Simulation summary

The (110) surface of cubic CrCo$_{2}$Ge in Fm-3m, #225 (6.0 Å thick) was studied in PBEsol, where its density of states within about 0.2 eV of the Fermi level equals 1.252 states/eV per atom, its spin polarisation near the Fermi level equals 56.91 % and its largest spin moment on one atom equals 2.575 μB.
Within HSE06, trigonal WMoCrC$_{3}$ in P3m1, #156 is found to have a density of states within about 0.2 eV of the Fermi level of 0.157 states/eV per atom.
Within r²SCAN+SOC, cubic Cs$_{2}$TcBr$_{6}$ in Fm-3m, #225 is found to have a density of states within about 0.2 eV of the Fermi level of 1.322 states/eV per atom.
Within r²SCAN+D3(BJ), a two-dimensional crystal of monoclinic Zr$_{4}$TaS$_{10}$ in C2/m, #12 (2-layer) is found to have a density of states within about 0.2 eV of the Fermi level of 0.276 states/eV per atom.
Within PBEsol, the (010) surface of VCr in Cmmm (6.2 Å film) is found to have a density of states within about 0.2 eV of the Fermi level of 1.230 states/eV per atom.
The (110) surface of tetragonal SrSc$_{4}$Ni$_{5}$ in P4/mmm, #123 (9.0 Å thick) was studied in PBEsol, where its density of states within about 0.2 eV of the Fermi level equals 0.692 states/eV per atom.
BaAuGe in P-6m2 was studied in BEEF-vdW, where its density of states within about 0.2 eV of the Fermi level equals 0.817 states/eV per atom and its mean Fermi velocity equals 3.653 10⁵ m/s.
The (11-20) surface of rhombohedral Ag$_{3}$Cu$_{4}$ in R-3m, #166 (5.5 Å thick) was studied in r²SCAN+SOC (remark: doubtful: the k-mesh, or the interpolation on it, may be too coarse), where its density of states within about 0.2 eV of the Fermi level equals 0.321 states/eV per atom.
Within HSE06, the (10-10) surface of Mg3RhCu2 in P-3m1 (7.6 Å film) is found to have a density of states within about 0.2 eV of the Fermi level of 0.299 states/eV per atom.
Within r²SCAN, the (100) surface of tetragonal La$_{2}$Ni$_{2}$Ga in P4/mbm, #127 (7.2 Å thick) is found to have a density of states within about 0.2 eV of the Fermi level of 0.670 states/eV per atom.
Within HISS, the (110) surface of tetragonal MgLa$_{2}$Y in P4mm, #99 (5.2 Å thick) is found to have a density of states within about 0.2 eV of the Fermi level of 1.192 states/eV per atom.
A two-dimensional crystal of monoclinic GeBiGaTe$_{4}$ in C2/m, #12 (1 layer thick) was studied in HSE06, where its density of states within about 0.2 eV of the Fermi level equals 0.233 states/eV per atom.